First-principles data

DFT-HSE06 predicts that MgCd2Zn2Se5 [Imm2] has a computed smallest direct gap of 2.138 eV.